CoFe (R-3m, no. 166) by DFT-PBEsol -> formation energy per atom 0.1 eV/atom